DFT results

1. NaB₃O₅ [No. 56], non-spin-polarized: r2SCAN+rVV10 rigidity modulus 41 GPa, E 106 GPa
2. yttrium copper oxide (Y₂CuO₄) [No. 64]: r2SCAN crystal density 5.80 g/cc, decomposition energy ΔEd (compound minus competing phases) 17 meV atom⁻¹, cohesive energy 6.32 eV per atom
3. SrSn3 [Pm-3m]: r2SCAN+rVV10 E_f -0.4 eV per atom
4. rock-salt AgBr [Fm-3m]: HSEsol computed energy band gap 1.9 eV; vs expt.: band gap 2.7 eV (indirect)